DFT results

compound & space group & functional & energy of formation [eV per atom] \\
\hline
TaVSi & P3m1, No. 156 & r²SCAN & 0.07 \\